DFT results

## h-boron nitride, complex formed by a nitrogen monovacancy and a substitutional silicon impurity at the boron site (V$_{\mathrm{N}}$–Si$_{\mathrm{B}}$), at the measured lattice, charge +1, spin 1/2, about C2 symmetry, nucleus: B with 2 N at 1.41 to 1.42 Å, with the most spin, mean of 2 alike
PBEsol on HSE06 geometries results
remark: the sign means little, as η is near 1
C$_{Q}$(¹¹B): 3.08 MHz